Calculated properties

We ran PBEsol+D3 on neutral Laᵢ in trigonal NaSrLaBr₆ (P3, trigonal) (27-atom cell, from the pure elements) (remark: doubtful: it includes the strain energy of another functional's geometry) and found that its formation energy E_f is 1.47 eV.

We ran SevenNet-0 (machine-learned potential) on tetragonal Ga₈Sn (I4/mmm, tetragonal) and found that its elastic stiffness constant C44 is 1.14 GPa, its Hill-averaged Poisson ratio is 0.485, its isotropic aggregate VP is 2.743 km/s, its transverse elastic wave velocity in the polycrystal is 0.465 km/s and its Debye temperature derived from elastic moduli is 58.20 K.

When V3Cr5C4O4 (Cm) is calculated with GGA-PBEsol (remark: doubtful: the cells may be in different spin or electronic states, so their differences needn't come from the stated change), the volume is 8.9 Å³ per atom.

We ran r²SCAN on the (110) facet of cubic CaMgGa₂ (Fm3̄m, cubic) (12.2 Å film) and found that its computed energy gap is 0.00 eV.

We ran r²SCAN on the (010) surface of CdSiN2 (Pna21) (13.3 Å film) and found that its γ_surf is 1.92 J m⁻².

We ran HSE06 on Cu_Pd in cubic SrPd₄In (F4̄3m, cubic) (1 in 16) and found that its substitutional energy is 0.23 eV.

When the (101) surface of rutile VO2 (P42/mnm) (7.2 Å film) is calculated with GGA-PBEsol, the γ_surf is 1.09 J m⁻².

We ran HSE06 on the (112̄0) facet of trigonal MgPbSnS₃ (P3m1, trigonal) (9.9 Å film) and found that its computed energy gap is 1.15 eV.

We ran r²SCAN on Fe4Cu2Al3Ga3 (I4/mmm) (remark: doubtful: it includes the strain energy of another functional's geometry) and found that its ΔE_mix vs. P4/mmm Fe₂CuAl₃ and P4/mmm Fe₂CuGa₃ is 1.436 meV/atom.

When Cd_Tl in rhombohedral KTlI₂ (R3̄m, rhombohedral) (1 in 7) is calculated with GGA-PBEsol, the net spin magnetization integrated over the cell is 1 Bohr magnetons and the max. atomic spin moment ms is 0.472 Bohr magnetons.

When Au2AgAl (P4/mmm) is calculated with GGA-PBEsol, the mean density of states in a window of roughly ±0.2 eV centred on EF is 0.268 states/eV per atom, the isotropic shear modulus μ (Hill approximation) is 29.59 GPa, the isotropic Young's modulus in the Voigt–Reuss–Hill (VRH) scheme is 82.96 GPa, the elastic stiffness constant C11 is 158.0 GPa, the elastic stiffness constant C12 is 134.6 GPa and the elastic stiffness constant C13 is 132.7 GPa.

When the (010) facet of orthorhombic Co₄PdNi (Amm2, orthorhombic) (6.4 Å film) is calculated with PET-OMat-S (machine-learned potential), the γ_surf is 2.17 J m⁻².